Calculated properties

0.25 ML O(fcc)/Ir(111)-(2×2), I atom (bonded to Si) of intact adsorbed SiH2I2, surface coverage 0.98 nm⁻² by r²SCAN on r²SCAN+rVV10 geometries (remark: at best metastable, as a reacted form is lower; a charge-transfer final state, so the main line may lie higher) -> Bader charge on I in the core-hole state, including the charge of the hole 0.04 e, Bader electron gain ΔN of the adsorbate in response to core ionization (overestimates the transferred charge) 0.57